Simulation summary

According to r²SCAN+rVV10, Cd₂LiSbI₂ (I-4m2) has a heat of formation of -0.63 eV atom⁻¹.
According to r2SCAN meta-GGA, erbium pyrogermanate (C2/m) has a heat of formation of -2.85 eV atom⁻¹.
According to r2SCAN meta-GGA, TlK₃F₄ (Pm-3m) has a heat of formation of -2.65 eV atom⁻¹.
According to r²SCAN+rVV10, Cs2Ga2As2O7 (P-3m1) has a heat of formation of -1.86 eV atom⁻¹.
According to r2SCAN meta-GGA, K₂HfB₂O₆ (P2₁/m) has a heat of formation of -2.83 eV atom⁻¹.
At the r²SCAN+rVV10 level, cesium hexafluorozirconate (P-3m1) shows a heat of formation of -3.74 eV atom⁻¹.
At the r2SCAN meta-GGA level, Ir₂TiLi (P4/mmm) shows a heat of formation of -0.57 eV atom⁻¹.
According to r2SCAN meta-GGA, NaSiO (P-3m1) has a heat of formation of -1.52 eV atom⁻¹.
At the r2SCAN meta-GGA level, Hg₄[B₃O₅(OH)]₂·H₂O (P1) shows a heat of formation of -1.73 eV atom⁻¹.
At the r²SCAN+rVV10 level, CaNbO2N (P4bm) shows a heat of formation of -2.57 eV atom⁻¹.
At the HSE06 hybrid DFT level, lithium hexafluorogermanate (Fm-3m) shows a heat of formation of -2.60 eV atom⁻¹.
According to r²SCAN+rVV10, ordered As₂Te₁.₅S₁.₅ (P2₁/m) has a heat of formation of 0.00 eV atom⁻¹.
At the r²SCAN+rVV10 level, cubic K3Sb (Fm-3m) shows a heat of formation of -0.55 eV atom⁻¹. In experiments on K3Sb (Na3Bi type, P63/mmc), the formation enthalpy is -45 kcal/mol (298 K).
At the r2SCAN meta-GGA level, Cd5(BO3)3Cl (Cm) shows a heat of formation of -1.87 eV atom⁻¹.
According to r2SCAN meta-GGA, TiZrB₂C (R3m) has a heat of formation of -1.00 eV atom⁻¹.
At the r2SCAN meta-GGA level, Ni₂Fe₃Th (P6/mmm) shows a heat of formation of -0.11 eV atom⁻¹.
At the rev-vdW-DF2 level, HgPb₂O₂Cl₂ (C2/m) shows a heat of formation of -1.12 eV atom⁻¹.
At the r2SCAN meta-GGA level, SnCaP₂ (I-42d) shows a heat of formation of -0.60 eV atom⁻¹.
At the r2SCAN meta-GGA level, BaB2Se4 (I422) shows a heat of formation of -0.85 eV atom⁻¹.
At the r²SCAN+rVV10 level, Sr2Ni5Si3 (P21/m) shows a heat of formation of -0.49 eV atom⁻¹.
At the r²SCAN+rVV10 level, InTi₂B₂ (P6₃/mmc) shows a heat of formation of -0.81 eV atom⁻¹.
According to r²SCAN+U+rVV10, Al₃CrO₈H₄ (R3m) has a heat of formation of -2.39 eV atom⁻¹.
According to r2SCAN meta-GGA, ordered Sr₀.₂₅Ca₀.₇₅Bi (Pm-3m) has a heat of formation of -0.67 eV atom⁻¹.
According to r²SCAN+rVV10, Zn₂AuCs (R3m) has a heat of formation of -0.20 eV atom⁻¹.
At the r2SCAN meta-GGA level, ZrHfSr₂O₆ (P2₁/c) shows a heat of formation of -3.62 eV atom⁻¹.
According to vdW-DF3-opt2, NbS2Cl2 (C2/m) has a heat of formation of -1.20 eV atom⁻¹.
At the r2SCAN meta-GGA level, ThBa₂PoO₆ (R-3) shows a heat of formation of -2.79 eV atom⁻¹.
According to GGA-PBEsol, CdLi₂Ge (F-43m) has a heat of formation of -0.32 eV atom⁻¹.
At the r²SCAN+rVV10 level, cadmium zirconate (Pnma) shows a heat of formation of -2.76 eV atom⁻¹.
According to r2SCAN meta-GGA, PbCsAsO₄ (C2) has a heat of formation of -1.55 eV atom⁻¹.
At the optB86b-vdW level, 1T-tantalum diselenide shows a heat of formation of -0.80 eV atom⁻¹.
At the r2SCAN meta-GGA level, CaBeAs2 (I4/mmm) shows a heat of formation of -0.77 eV atom⁻¹.